Calculations on Sr5Nb4O15 in P-3c1, trigonal with r²SCAN yield an electron mass (in the ab plane) of 1.2 m_e and an electron mass (along c) of 14 m_e.
Calculations on Cs4Cu3F10 in C2 with r²SCAN yield an elastic constant (C11) of 52.6 GPa, an elastic constant (C12) of 22.4 GPa, an elastic constant (C13) of 25.6 GPa, an elastic constant (C22) of 52.7 GPa, an elastic constant (C23) of 20.9 GPa and an elastic constant (C33) of 47.0 GPa.
With r²SCAN, we obtain for Ni2Rh5Pt2 in C2/m a formation energy of -0.02 eV/atom.
With r²SCAN, we obtain for Mg3Ru2 in P4132 a bulk modulus of 116 GPa.
With r²SCAN, we obtain for La8RuAl2 in C2/m a resistivity times mean free path along worst axis of 33.4 ×10⁻¹⁶ Ω m².
With r²SCAN, we obtain for NbNiRuRh in Pmmm, orthorhombic a site moments (Ni) of 0.14 μB, a site moments (Ru) of 0.07 μB and a site moments (Rh) of 0.08 μB.
With r²SCAN, we obtain for V4Cr3Pt in P4/mmm, tetragonal a bulk modulus of 147 GPa.
With r2SCAN+U+rVV10, we obtain for KSrMoCl6 in P-31c, trigonal an electron mass (in the ab plane) of 20 m_e and an electron mass (along c) of 25 m_e.
With r²SCAN, we obtain for Hf2Mo3Si4 in P21/c, monoclinic an interband ε2 (0.5 eV) of 81, an interband ε2 (0.75 eV) of 49, an interband ε2 (1 eV) of 39, an interband ε2 (1.25 eV) of 30, an interband ε2 (1.5 eV) of 27 and an interband ε2 (2 eV) of 20.
With r2SCAN+U, we obtain for KY2MnO5 in Immm, orthorhombic a hole mass (along c) of 1.4 m_e, a hole mass (along b) of 4.1 m_e and a hole mass (along a) of 10 m_e.
With r2SCAN+rVV10, we obtain for NaLaS2 in R-3m, rhombohedral an electron mass (in the ab plane) of 0.68 m_e and an electron mass (along c) of 0.64 m_e.
With r²SCAN, we obtain for InCrO4Cl in C2/m, monoclinic a mean Bader charge (In) of 2.01 e, a mean Bader charge (Cr) of 2.24 e, a mean Bader charge (Cl) of -0.57 e and a mean Bader charge (O) of -0.92 e.
Calculations on Tl3NbO4 in Imm2, orthorhombic with r²SCAN yield a volume of 21.4 Å³/atom.
With r²SCAN, we obtain for SrPtGeSi2 in I4mm a states at the Fermi level of 0.29 per eV per atom.
Calculations on C13H13ClN2OS in P-1, triclinic with HSE yield a computed least direct gap of 3.56 eV and a computed band gap with spin-orbit coupling of 3.49 eV.
With r2SCAN+rVV10 shifted to the HSE06 gap, we obtain for RaSrBiI in R3m a refractive index at long wavelengths of 2.60, an electronic permittivity of 6.78, a refractive index at 589 nm of 3.00, a birefringence at long wavelengths of 0.048, a birefringence at 589 nm of 0.042 and an onset of direct absorption at 1 per μm of 1.53 eV.
Calculations on Hf2ZrRhAu2Al3 in Amm2, orthorhombic with r²SCAN yield a field gradient Vzz (Hf) of -12.1 ×10²¹ V/m², a field gradient's asymmetry (Hf) of 0.55, a quadrupole coupling size (Hf) of 989 MHz, a highest NQR line (Hf) of 205 MHz, a field gradient Vzz (Zr) of -5.42 ×10²¹ V/m² and a field gradient's asymmetry (Zr) of 0.73.
With r²SCAN, we obtain for Y4IrSe2S in Imma, orthorhombic an absorption of a small sphere in water (400 to 700 nm) of 12 μm²/μm³ and an absorption of a small sphere in water (700 to 1350 nm) of 17 μm²/μm³.
Calculations on C2H8Br2N2Zn in Ima2, orthorhombic with HSE yield a computed least direct gap of 5.57 eV and a computed band gap with spin-orbit coupling of 5.50 eV.
With r2SCAN+rVV10, we obtain for Mg3InBi in Cmcm, orthorhombic an interband ε2 (0.5 eV) of 63, an interband ε2 (0.75 eV) of 66, an interband ε2 (1 eV) of 54, an interband ε2 (1.25 eV) of 52, an interband ε2 (1.5 eV) of 43 and an interband ε2 (2 eV) of 26.
With r²SCAN, we obtain for Hf3Zr3FeGa2 in P-62m, hexagonal a states at Fermi level with spin-orbit coupling of 1.08 per eV per atom.
Calculations on MnTiS4 in P2/m, monoclinic with r2SCAN+rVV10 yield a Neel temperature of 62 K, a mean field temperature of 117 K, a Curie Weiss temperature of -14 K, a magnon bandwidth of 41 meV, a fastest magnon speed of 9.3 km/s and a slowest magnon speed of 2.3 km/s.
With r²SCAN, we obtain for MgIrAs in Pnma, orthorhombic a unscreened plasma energy of free electrons of 3.07 eV, a least unscreened plasma energy over polarisations of 2.51 eV, a lowest plasmon of 19.70 eV, a sunlight absorbed by an opaque piece of 52 %, a daylight through a 10 nm film of 34 % and a width of hyperbolic range of 0.00 eV.
Calculations on Ba8P5 in C2/m, monoclinic with r2SCAN+rVV10 yield a log moment slope with log volume of -0.41 and a hydrostatic bulk modulus of 16.5 GPa.
With r²SCAN, we obtain for KSrVO4 in P212121, orthorhombic an electrons per atom (filled shells, K 3p) of 6.0, a band centre from the valence band top (filled shells, K 3p) of -11.41 eV, an electrons per atom (filled shells, V 3d) of 3.0, a band centre from the valence band top (filled shells, V 3d) of -2.71 eV, an electrons per atom (filled shells, O 2p) of 5.0 and a band centre from the valence band top (filled shells, O 2p) of -1.62 eV.
With r2SCAN+rVV10 shifted to the HSE06 gap, we obtain for CsRbZnBr4 in P21/m, monoclinic an onset of direct absorption at 1 per μm of 5.09 eV, a computed onset above band gap of 0.08 eV, an onset of direct absorption at 10 per μm of 5.78 eV, a direct absorption at 589 nm of 0.00 per μm and an efficiency of an ideal solar cell 0.5 μm thick by direct absorption of 0.0 %.
Calculations on CoIr6Ga5 in Immm with r2SCAN + SOC yield an orbital moments (spins along a, Co) of 0.089 μB and an orbital moments (spins along c, Co) of 0.091 μB.
With r²SCAN, we obtain for FeB-type YCu in Pnma a mean Bader basin volume (Y) of 17.9 Å³ and a mean Bader basin volume (Cu) of 25.1 Å³.
Calculations on Ba2MnUTe6 in I4/m with r2SCAN+rVV10 yield a magnetisation of 0.18 T and a spin polarisation at Fermi level of -35 %.
Calculations on Nb4SnC2Bi in P-6m2, hexagonal with r²SCAN yield a states at the Fermi level per eV per atom of its element (Nb 4d) of 0.75, a states at the Fermi level per eV per atom of its element (Sn 5s) of 0.033, a states at the Fermi level per eV per atom of its element (Sn 5p) of 0.19, a states at the Fermi level per eV per atom of its element (C 2p) of 0.080, a states at the Fermi level per eV per atom of its element (Bi 6s) of 0.029 and a states at the Fermi level per eV per atom of its element (Bi 6p) of 0.19.
With r²SCAN, we obtain for hexagonal elpasolite Cs2NaGaF6 a bulk modulus of 40 GPa.
Calculations on SrCa3IrO6 in C2 with r²SCAN yield a bulk modulus of 116 GPa.